* AlLuY2O6 (R-3), +2% biaxial strain parallel to (10-10): HSE06 calculated lowest direct bandgap 5.882 eV
* AlInSc2N4 (P2/m), +3.6% [100] uniaxial strain, lateral dimensions fixed: mTASK calculated lowest direct bandgap 2.549 eV
* ZrBaO3 (I4/mcm), +3% [110]/[001] shear strain: HSE06 calculated lowest direct bandgap 4.623 eV; vs lab value: unstrained ZrBaO3 (cubic perovskite, Pm-3m): smallest direct gap = 5.3 eV (Gamma-Gamma)
* Ag2S3Mo3O16 (C2): HSE06 calculated lowest direct bandgap 3.347 eV
* Ca3AlO4F (I4/mcm), on the lattice of Sr3AlO4F: r2SCAN+D3(BJ)-ATM calculated lowest direct bandgap 4.643 eV
* KLi2Bi (R-3m): HSE06 calculated lowest direct bandgap 0.650 eV, m_h* (harmonic average over directions) 0.217 m_0
* chalcopyrite GaAgTe2, uniaxial [110] strain of -0.75%: GW (G0W0 from HSE06) calculated lowest direct bandgap 1.431 eV; vs lab value: unstrained GaAgTe2 (chalcopyrite, I-42d): band gap = 1.32 eV (300 K)
* pyrochlore-type In2Si2O7: OFR2 calculated lowest direct bandgap 2.547 eV
* zinc-blende SrO: HSE06 calculated lowest direct bandgap 4.764 eV; vs lab value: SrO (phase not stated): smallest direct gap = 5.79 eV (2 K, at X)
* Cd2MgO3 (P-3m1), +0.75% biaxial strain parallel to (0001): M08-HX calculated lowest direct bandgap 5.317 eV
* MgCdSTe (Pmm2), -1.5% biaxial strain parallel to (100): HSE06 calculated lowest direct bandgap 1.810 eV
* CdI2-type HfS2, under biaxial strain of +1.5% in the (0001) plane, other dimensions fixed: QSGW calculated lowest direct bandgap 3.256 eV